{"formula": "3R-InAgO₂", "case": "(112̄0)-plane biaxial strain: -0.8%", "xc": "DFT-PBEsol", "E(ε) − E(0) [meV atom⁻¹]": 1.672, "mean in-plane normal stress in the tension-positive convention [GPa]": -2.087}
{"formula": "VInO₄-V", "case": "(100)-plane biaxial strain: +1.5%", "xc": "r2SCAN+SOC", "E(ε) − E(0) [meV atom⁻¹]": 3.882, "mean in-plane normal stress in the tension-positive convention [GPa]": 3.739}
{"formula": "trigonal Al₂GaPAs₂", "sg": "P3m1, No. 156", "case": "(0001)-plane biaxial strain: +2.4%", "xc": "GFN1-xTB (tight binding)", "E(ε) − E(0) [meV atom⁻¹]": 9.993, "mean in-plane normal stress in the tension-positive convention [GPa]": 2.939}
{"formula": "Al3P2As", "sg": "P3m1", "case": "-0.75% uniaxial strain along [1-100]", "xc": "PET-OMAD-S (machine-learned potential)", "E(ε) − E(0) [meV atom⁻¹]": 0.374, "uniaxial tensile stress (negative in compression) [GPa]": -0.779}
{"formula": "orthorhombic Nb₅TaAs₂P₄", "sg": "Imm2, No. 44", "case": "(001)-plane biaxial strain: -2%", "xc": "DFT-PBEsol", "E(ε) − E(0) [meV atom⁻¹]": 15.17, "mean in-plane normal stress in the tension-positive convention [GPa]": -7.692}
{"formula": "monoclinic ordered In₀.₅Ga₀.₅S", "sg": "P2₁/m, No. 11", "case": "(010)-plane biaxial strain: +1.6%", "xc": "DFT-PBEsol", "E(ε) − E(0) [meV atom⁻¹]": 1.739, "mean in-plane normal stress in the tension-positive convention [GPa]": 0.628}
{"formula": "Zr3GeO8", "sg": "I-42m", "case": "+0.75% shear strain between [001] and [110]", "xc": "rigid-ion Morse (force field)", "E(ε) − E(0) [meV atom⁻¹]": -0.269, "shearing stress [GPa]": -0.991}
{"formula": "monoclinic Ta₂O₅", "sg": "C2/m, No. 12", "case": "(100)-plane biaxial strain: +2%", "xc": "r2SCAN+D3(BJ)-ATM+SOC", "E(ε) − E(0) [meV atom⁻¹]": 6.940, "mean in-plane normal stress in the tension-positive convention [GPa]": 3.236}
{"formula": "SrMgSe2", "sg": "R-3m", "case": "+0.5% biaxial strain in the (0001) plane", "xc": "vdW-DF3-opt1", "E(ε) − E(0) [meV atom⁻¹]": 0.343, "mean in-plane normal stress in the tension-positive convention [GPa]": 0.491}
{"formula": "tetragonal ordered Sn₀.₅Ge₀.₅O₂", "sg": "I4̄m2, No. 119", "case": "(001)-plane biaxial strain: -1%", "xc": "DFT-PBEsol", "E(ε) − E(0) [meV atom⁻¹]": 2.022, "mean in-plane normal stress in the tension-positive convention [GPa]": -2.433}
{"formula": "triclinic MoNbW₈", "sg": "P1̄, No. 2", "case": "(001)-plane biaxial strain: -1.5%", "xc": "HSE12s+SOC", "E(ε) − E(0) [meV atom⁻¹]": 13.03, "mean in-plane normal stress in the tension-positive convention [GPa]": -8.855}
{"formula": "trigonal HgSnS₂", "sg": "P3m1, No. 156", "case": "under uniaxial strain of +1.5% in the [112̄0] direction, other dimensions fixed", "xc": "r2SCAN+SOC", "remark": "doubtful: it relaxed to a cell whose proportions differ from the given one's by over 8%", "E(ε) − E(0) [meV atom⁻¹]": 1.565, "uniaxial tensile stress (negative in compression) [GPa]": 1.168}
{"formula": "rhombohedral Sn₄Cu₂In", "sg": "R3̄m, No. 166", "case": "(112̄0)-plane biaxial strain: -1%", "xc": "PET-OMAD-S (machine-learned potential)", "E(ε) − E(0) [meV atom⁻¹]": 0.994, "mean in-plane normal stress in the tension-positive convention [GPa]": -0.684}
{"formula": "monoclinic ordered PbZr₀.₅Ti₀.₅O₃", "sg": "Cm, No. 8", "case": "(010)-plane biaxial strain: -4.5%", "xc": "DFT (LDA)", "E(ε) − E(0) [meV atom⁻¹]": 44.48, "mean in-plane normal stress in the tension-positive convention [GPa]": -12.59}
{"formula": "tetragonal Mg₄CsPAs₂", "sg": "P4/mmm, No. 123", "case": "(100)-plane biaxial strain: -1%", "xc": "DFT (LDA)", "E(ε) − E(0) [meV atom⁻¹]": 1.236, "mean in-plane normal stress in the tension-positive convention [GPa]": -0.794}
{"formula": "CsYIn2I4Br2", "sg": "P1", "case": "+2% uniaxial strain along [001], other dimensions held", "xc": "DFT (r2SCAN)", "E(ε) − E(0) [meV atom⁻¹]": 0.789, "uniaxial tensile stress (negative in compression) [GPa]": 0.249}